{"formula": "amorphous InGaZnO4", "case": "O vacancy (charge +1; the missing O was bonded to 1 In, 2 Ga and 1 Zn; nearest metals Ga at 2.0 Å, In at 2.4 Å, Ga at 2.5 Å, Ga at 2.8 Å and Zn at 2.9 Å)", "xc": "LAK on r2SCAN geometries", "remark": "not checked against measurements; a learned potential made the glass; it may ionize in a larger cell; this form is never the stable one in HSE06", "standard deviation of the whole ESR pattern from In, Ga and H hyperfine splittings [mT]": 99.4, "standard deviation of the whole ESR pattern from In, Ga and H hyperfine splittings (without the nucleus that adds most) [mT]": 22.5, "participation ratio of the spin (as a share of a cell of about 170 atoms)": 0.037}